bare TiN(100) slab, inhibitor layer of HCOOH (bound by HCOOH → CHO2* + ½ H2), 1.78 nm² surface unit cell, packing density 0.6 molecules/nm² by r2SCAN+rVV10 (remark: its electronic state is in doubt) -> mean O–Ti bond distance between adsorbate and surface 2.10 angstrom, mean Bader charge summed over the atoms of a molecule's largest adsorbed fragment -0.77 e, change in the cell's dipole moment from the uninhibited surface (positive if its positive end points outward) -0.18 e Å
amorphous TiO2 film surface with an areal OH density of 4.1/nm², inhibitor layer of butylphosphonic acid (bound by BuPO3H2 + OH* → PC4H10O3* + H2O), 1.46 nm² surface unit cell, packing density 0.7 molecules/nm² by r2SCAN+rVV10 (remark: one patch of a glass that a learned potential made) -> mean O–Ti bond distance between adsorbate and surface 1.97 angstrom, mean Bader charge summed over the atoms of a molecule's largest adsorbed fragment -0.58 e, change in the cell's dipole moment from the uninhibited surface (positive if its positive end points outward) 0.35 e Å